First-principles data

rev-vdW-DF2 predicts that adsorbed layer of Cl atoms on Al/Ni-terminated NiAl(110) (in-plane cell area 0.94 nm²) (remark: lies above a mixture of thinner and denser layers in rev-vdW-DF2) has a WF at 7.5 per nm² of 5.04 eV and an average Bader charge per adsorbate at a coverage of 7.5 nm⁻² of -0.72 e.
rev-vdW-DF2 predicts that an adlayer of N(CH3)3 on Al-terminated γ-TiAl(110) (in-plane cell area 1.37 nm²) has a WF at 2.9 per nm² of 2.28 eV and an average Bader charge per adsorbate at a coverage of 2.9 nm⁻² of -0.14 e.
rev-vdW-DF2 predicts that NH adlayer on the Si-terminated NiSi2 (111) facet (in-plane cell area 1.15 nm²) (remark: lies above a mixture of thinner and denser layers in rev-vdW-DF2) has a WF at 3.5 per nm² of 4.29 eV and an average Bader charge per adsorbate at a coverage of 3.5 nm⁻² of -1.29 e.
r2SCAN meta-GGA gives a free-standing (100) slab, 0.95 nm thick, of Mo (No. 229) (number of atomic layers N = 6) (remark: this method missed its lab check on elements' work functions) a WF of 3.73 eV.
r2SCAN+rVV10 predicts that pseudomorphic Co/TiC(100) with a clean substrate surface (film thickness 1 ML) has a workfunction of 4.27 eV, a minimum first-layer–substrate C distance of 1.87 Å, a first-layer Bader charge per atom of 0.07 e, a top-layer spin magnetic moment per atom (Hirshfeld, absolute value) of 2.36 Bohr magnetons and a d-band center (εd) of the topmost layer relative to EF of -1.65 eV.
rev-vdW-DF2 predicts that an adlayer of CH3 on Si-terminated Mo5Si3(110) (1.01 nm² cell) (remark: a forced packing, past saturation) has a WF at 11.9 per nm² of 3.75 eV and an average Bader charge per adsorbate at a coverage of 11.9 nm⁻² of -0.58 e.
r2SCAN+rVV10 gives an inhibitor layer of isopropanol (bound by iPrOH → C3H7O* + ½ H2) on clean TiN(100) (1.78 nm² supercell, coverage of 0.6 molecules/nm²) (remark: its electronic state is in doubt) a work function (WF) of 2.78 eV.
rev-vdW-DF2 gives NH3-covered Co(0001) (in-plane cell area 0.85 nm²) a WF at 4.7 per nm² of 2.73 eV, an average Bader charge per adsorbate at a coverage of 4.7 nm⁻² of -0.01 e, a WF at 5.9 per nm² of 2.59 eV and an average Bader charge per adsorbate at a coverage of 5.9 nm⁻² of -0.03 e.
rev-vdW-DF2 predicts that a layer of CN adsorbed on the silicon-terminated (210) face of HfSi (indexed with b < c < a) (in-plane cell area 1.07 nm²) (remark: the surface itself rearranges) has a WF at 6.5 per nm² of 6.02 eV and an average Bader charge per adsorbate at a coverage of 6.5 nm⁻² of -1.09 e.
rev-vdW-DF2 predicts that NO-covered Ni(111) (in-plane cell area 0.85 nm²) (remark: a forced packing, past saturation) has a WF at 16.5 per nm² of 6.57 eV and an average Bader charge per adsorbate at a coverage of 16.5 nm⁻² of -0.41 e.
rev-vdW-DF2 gives Si-terminated IrSi(011) bearing a N(CH3)2 adlayer (axes b < a < c) (in-plane cell area 1.57 nm²) (remark: a forced packing, past saturation) a WF at 5.7 per nm² of 3.67 eV and an average Bader charge per adsorbate at a coverage of 5.7 nm⁻² of -0.66 e.
rev-vdW-DF2 predicts that H-covered CoSi2(111) surface with Si termination (atomic H adlayer) (in-plane cell area 1.12 nm²) (remark: lies above a mixture of thinner and denser layers in rev-vdW-DF2) has a WF at 8.1 per nm² of 4.48 eV and an average Bader charge per adsorbate at a coverage of 8.1 nm⁻² of -0.44 e.
r2SCAN+rVV10 gives a full inhibitor layer of butanethiol (bound by BuSH → C4H9* + S* + ½ H2) on pristine W(110) (1.48 nm² supercell, coverage of 2.7 molecules/nm²) (remark: the first product reacted further; this form may be reached only by further steps) a work function (WF) of 3.39 eV.
r2SCAN+rVV10 gives pseudomorphic W on 1L-MoS2 (2 ML coverage) a workfunction of 4.06 eV, a minimum first-layer–substrate S distance of 2.52 Å, a first-layer Bader charge per atom of 0.24 e, a top-layer spin magnetic moment per atom (Hirshfeld, absolute value) of 0.00 Bohr magnetons and a d-band center (εd) of the topmost layer relative to EF of 0.27 eV.
rev-vdW-DF2//r2SCAN+rVV10 gives initially bare Pt(110), after adsorbing 1.1 Cl per nm² (0.87 nm² cell) (remark: its electronic state is in doubt; r2SCAN+rVV10 missed its lab check on level shifts; r2SCAN+rVV10's magnetism here may be an artefact) a surface work function of 5.65 eV and a modification-induced work function change, ΔΦ of 0.08 eV.
rev-vdW-DF2 predicts that an adlayer of Cp on Si-terminated tetragonal WSi2(112) (in-plane cell area 1.66 nm²) has a WF at 2.4 per nm² of 4.42 eV, an average Bader charge per adsorbate at a coverage of 2.4 nm⁻² of -1.12 e, a WF at 3.0 per nm² of 4.44 eV, an average Bader charge per adsorbate at a coverage of 3.0 nm⁻² of -0.81 e, a WF at 3.6 per nm² of 4.46 eV and an average Bader charge per adsorbate at a coverage of 3.6 nm⁻² of -0.61 e.
rev-vdW-DF2 predicts that H-covered TaSi2(10-12) surface with Si termination (atomic H adlayer) (in-plane cell area 1.53 nm²) has a WF at 7.9 per nm² of 4.56 eV, an average Bader charge per adsorbate at a coverage of 7.9 nm⁻² of -0.58 e, a WF at 9.8 per nm² of 4.63 eV, an average Bader charge per adsorbate at a coverage of 9.8 nm⁻² of -0.57 e, a WF at 13.8 per nm² of 4.70 eV and an average Bader charge per adsorbate at a coverage of 13.8 nm⁻² of -0.56 e.
r2SCAN+rVV10 gives Re grown pseudomorphically on Os(0001) (3 ML coverage) a workfunction of 5.16 eV, a minimum first-layer–substrate Os distance of 2.66 Å, a first-layer Bader charge per atom of 0.15 e, a top-layer spin magnetic moment per atom (Hirshfeld, absolute value) of 0.00 Bohr magnetons and a d-band center (εd) of the topmost layer relative to EF of -0.50 eV.
PBEsol on rescaled r2SCAN geometries gives a free-standing 0.45 nm diameter [100] nanowire of Cu (Fm-3m) (5 atoms per repeat) (remark: this method missed its lab check on elements' work functions) a WF of 4.35 eV.
rev-vdW-DF2 gives CH2CHCH2-covered Ir(111) (in-plane cell area 1.03 nm²) a WF at 3.9 per nm² of 4.09 eV, an average Bader charge per adsorbate at a coverage of 3.9 nm⁻² of -0.20 e, a WF at 4.8 per nm² of 4.05 eV, an average Bader charge per adsorbate at a coverage of 4.8 nm⁻² of -0.24 e, a WF at 6.8 per nm² of 4.33 eV and an average Bader charge per adsorbate at a coverage of 6.8 nm⁻² of -0.18 e.
PBEsol on rescaled r2SCAN geometries predicts that a free-standing (110) slab, 2.95 nm thick, of AlRh (No. 221) (number of atomic layers N = 14) (remark: this method missed its lab check on elements' work functions) has a WF of 4.98 eV.
r2SCAN meta-GGA gives a free-standing (110) slab, 0.62 nm thick, of CoSi (No. 198) (thickness 12 atomic layers, Si outermost on both faces, cuts 0.58 Å above the Co/Si layer beneath) (remark: this method missed its lab check on elements' work functions; magnetic here, unlike the bulk, perhaps spuriously) a WF of 5.04 eV.
rev-vdW-DF2 predicts that OH-covered Rh(111) (in-plane cell area 1.01 nm²) has a WF at 11.9 per nm² of 5.45 eV, an average Bader charge per adsorbate at a coverage of 11.9 nm⁻² of -0.39 e, a WF at 13.9 per nm² of 5.66 eV, an average Bader charge per adsorbate at a coverage of 13.9 nm⁻² of -0.38 e, a WF at 15.9 per nm² of 6.25 eV and an average Bader charge per adsorbate at a coverage of 15.9 nm⁻² of -0.30 e.
r2SCAN meta-GGA gives a freestanding [110]-oriented nanowire, 1.24 nm in diameter, of PTa (No. 109) (modeled as a periodic Ta18P18 cell of 36 atoms) (remark: this method missed its lab check on elements' work functions; partly reconstructed from the ideal cut) a WF of 4.45 eV.